First-principles data

Crystal; Symmetry; System; Method; Remark; Effective mass of electrons [m0]
BaSe2S; P-421m; -; r²SCAN; -; 0.50
ZrPbO4; I41/a; -; GGA-PBEsol; -; 0.36
CuAl2PSe2; F222; -; r²SCAN; doubtful; 0.50
LaH2I; P-3m1; -; LDA (VWN); -; 1.12
ordered AuBr0.5I0.5; P42cm; -; r²SCAN; -; 0.50
TaVP2O10; P4mm; -; vdW-DF3-opt2; -; 1.63
ordered K0.5Rb2.5AuBr2; C2/m; -; GGA-PBEsol; doubtful; 0.77
GaB2P3; Imm2; -; HSE; -; 0.31
InSb3S6; P21/m; 2D sheet, layer count 1; rVV10; -; 0.40
KRhSe2; P-3m1; -; r²SCAN; -; 0.37
Ag2InSbSe4; Aem2; -; HSE; -; 0.45
CuAlSSe; Ama2; -; r²SCAN; doubtful; 0.21
Mg2PbMnO6; R3; -; GGA-PBEsol; -; 0.91
CdAl4Sb2As2Se; Pm; -; HSE; -; 0.16
MgV2Cl6; C2/m; sheet, 1 layer; r2SCAN+D3(BJ); "not the ground state; doubtful"; 1.35
Ge3Sn3Si2; Cm; -; HSE12; -; 0.13
CoTeBr; R3m; -; GGA-PBEsol; -; 0.81
MoSeTe; Pnnm; -; DFT-LDA; -; 0.50
In2PbF4; I4/mmm; -; rev-vdW-DF2; -; 0.30
Hf2SnS5Se; Cm; -; DFT-LDA; -; 0.60
TlAgMnSnBr6; R3; -; r²SCAN; doubtful; 0.91
MgZn5Ge3O12; P1; -; GGA-PBEsol; -; 0.29
Na2AgBi3ZrS8; C2/m; -; r²SCAN; -; 0.26
Pb4SnSTe4; Cm; -; GGA-PBEsol; doubtful; 0.12